Calculated properties

ordered Hg0.2Zn0.8Te (Imm2) | HSE06 | calculated bandgap 1.52 eV
MgMnO2 (P21/m), neutral O interstitial, 32-atom cell | PBEsol | total magnetic moment per cell 0.001 μ_B | max. atomic spin moment ms 4.287 μ_B
Pd4Ni (001) (I4/mmm), 9.3 Å slab | MS1 | average DOS within approximately ±0.2 eV of the Fermi level 0.982 states/eV per atom | spin polarization around the Fermi energy -34.39 % | max. atomic spin moment ms 1.144 μ_B
InGa6P5As2 (R3m), neutral P-site vacancy (V_P) (site 1 of 5), 42-atom supercell | LDA | calculated energy gap between occupied and unoccupied states 0.000 eV
Bi4As3 (R-3m), Mg substituting for Bi (3-fold site), 1 in 16 | r²SCAN+SOC (remark: doubtful: it includes the strain energy of another functional's geometry) | substitution energy E_sub -0.82 eV
Sc4FeRuPd2 (P4/mmm) | SevenNet-0 (machine-learned potential) | mean atomic volume 16.9 Å^3/atom
TaMoS2Se2, N substitutional on S (N_S) (next to 2 Mo and 1 Ta) in a sheet, substituted fraction x = 1/12 | r²SCAN | average DOS within approximately ±0.4 eV of the Fermi level 0.467 states/eV per atom
Ta2VC2, (11-20)-cut slab, thickness ≈ 9 Å, indices referred to the ordered cell, Nb substituted for the outermost Ta | PBEsol | nearest-neighbor distance averaged over all atoms 2.052 Å | height difference Δz between the highest and lowest atoms 7.636 Å | nearest-neighbour distance from a substitution site to the rest of the slab 2.018 Å